gaseous SiFBrI, name: bromofluoroiodosilyl radical | G0W0@ωB97X-D3(BJ)//ωB97X-D3(BJ) (remark: not checked against measurements) | ionisation energy of occupied level 1, counted from the highest, degenerate levels grouped: 9.1 eV | ionisation energy of occupied level 2, counted from the highest, degenerate levels grouped: 10.4 eV | ionisation energy of occupied level 3, counted from the highest, degenerate levels grouped: 10.7 eV | ionisation energy of occupied level 4, counted from the highest, degenerate levels grouped: 11.7 eV | ionisation energy of occupied level 5, counted from the highest, degenerate levels grouped: 12.1 eV | ionisation energy of occupied level 6, counted from the highest, degenerate levels grouped: 12.4 eV